DFT results

Cs2NaBiI6 [Fm-3m]; PBE; volume 49.1 Å³ per atom
Ag2FeI4 [I-42m]; r2SCAN+rVV10; volume 35.4 Å³ per atom
Cs2KZn3As3 [P63/mcm]; r2SCAN; volume 29.5 Å³ per atom
CaPdSb [P63/mmc]; r2SCAN; volume 24.8 Å³ per atom
UPdAs [P63/mmc]; r2SCAN; volume 21.2 Å³ per atom
SrRhCu4 [Cmmm]; r2SCAN; volume 15.8 Å³ per atom
CsLiBr2 [P4/nmm]; r2SCAN; volume 33.4 Å³ per atom
ordered W0.5Mo0.5Ni3 [P4/mmm]; r2SCAN; volume 11.6 Å³ per atom